{"formula": "rutile GeO₂", "sg": "P4₂/mnm", "case": "rhodium on the germanium site, charge 0, spin 1/2, about D2h symmetry, nucleus: Ge with 6 O at 1.88 to 1.91 Å, 3.44 Å from the atom with the most spin, mean of 4 alike", "xc": "HSE06", "remark": "the isotropic part lacks core polarization", "principal ⁷³Ge hyperfine value (smallest in size) [MHz]": 0.45, "principal ⁷³Ge hyperfine value (middle in size) [MHz]": 0.56, "principal ⁷³Ge hyperfine value (largest in size) [MHz]": 0.60}
{"formula": "zinc-blende SiGe", "sg": "F-43m", "case": "Cd on Si's site, an ordered alloy, charge 0, spin 1, about C3v symmetry, nucleus: Ge with 4 Si at 2.40 to 2.41 Å, 3.81 Å from the atom with the most spin, mean of 6 alike", "xc": "HSE06", "remark": "the ground state is unsure; probably depends on the cell's size; the isotropic part lacks core polarization", "principal ⁷³Ge hyperfine value (smallest in size) [MHz]": -1.33, "principal ⁷³Ge hyperfine value (middle in size) [MHz]": -1.40, "principal ⁷³Ge hyperfine value (largest in size) [MHz]": -4.62}